First-principles data

[r²SCAN] InGaZnO4 in the amorphous phase, Ga atom (bonded to 4 O; 3.75 Å from the defect) at an O vacancy (charge +2; the missing O was bonded to 3 In and 1 Ga; nearest metals In at 2.2 Å, Ga at 2.2 Å, In at 2.4 Å, In at 2.9 Å and Zn at 3.5 Å) (remark: such values missed their lab check; a learned potential made the glass): nuclear quadrupole coupling constant C_Q of ⁷¹Ga = -11.8 MHz, electric field gradient asymmetry parameter = 0.59